Simulation summary

brannerite-type ZnV2O6 (C2/m), F on O's site, site 4i at 0.35 0 0.89 by r2SCAN with HSE06 band edges → emission FWHM at 300 K for hole capture in charge state 0 0.50 eV
AsP (#12), arsenic vacancy (V(As)), at the allowed chemical potentials that minimize its formation energy by r2SCAN+rVV10 with HSE06 band edges → formation energy with the Fermi level at midgap 1.25 eV
YCo₀.₇₅V₀.₂₅O₃ (#62), random substitutional alloy by r2SCAN+U → site-averaged size of the atomic-sphere spin moment on cobalt 0.69 μB, site-averaged size of the atomic-sphere spin moment on vanadium 0.95 μB
MoO₃ (#176), chlorine substitutional on oxygen (Cl(O)), site multiplicity 6, Wyckoff letter h, frac. coords 0.01 0.28 0.25 by HSE06 hybrid DFT (remark: further charges may be stable) → ε(+/0) − Ev 2.68 eV, Ec − ε(+/0) 1.64 eV
SrNi₄Sn₂ (#140), pair of Ni_Sn and Sn_Ni antisite defects, charge: 0 by r2SCAN meta-GGA → energy required to interchange two atoms on nearby lattice sites 1.78 eV
CaAl₂O₄ (#11), interstitial aluminum (Alᵢ), at the allowed chemical potentials that minimize its formation energy by r2SCAN with HSE06 band edges → formation energy (charge +3, Fermi level at VBM) -6.57 eV, formation energy (charge +2, Fermi level at VBM) -3.41 eV, formation energy (charge +1, Fermi level at VBM) 0.65 eV, formation energy (charge 0, Fermi level at VBM) 6.68 eV, formation energy (charge -1, Fermi level at VBM) 13.26 eV
SrCu2GeS4 (P3221), Cu on Ge's site by r2SCAN with HSE06 band edges (remark: further charges may be stable) → unpaired electron count at charge -2 1, unpaired electron count at charge -3 0.00
NiSi₂ (#225), dilute limit of Te doping by r2SCAN meta-GGA (remark: it replaces Si) → solution energy at the solubility limit 2.97 eV, ΔV 17.3 Å³ per solute atom
Zn₃BeSe₄ (#121), zinc vacancy (V(Zn)), Wyckoff position 2a (0, 0, 0) by r2SCAN with HSE06 band edges → unpaired electron count at charge -1 1, unpaired electron count at charge -2 0.00
Ba2Zn (I4/mmm), (101) surface, ending in Ba over Zn by r2SCAN+rVV10 → shift of the outer Ba atoms toward the vacuum, relative to the slab midplane -0.02 Å
monoclinic ZrO₂, vacancy-carbon pair (V(O)–C(O)) by HSE06 hybrid DFT (remark: C_O–v_O(+8) is lower with its parts further apart; the host may rearrange around C_O–v_O(+8); C_O–v_O(+8) may not be converged) → spin magnetic moment in the +8 charge state 0 μB
L12-ordered CuAu₃, (111) slab, CuAu₃-terminated, with CuAu₃ beneath by r2SCAN meta-GGA → isotropic surface stress f (tensile positive) 2.9 N/m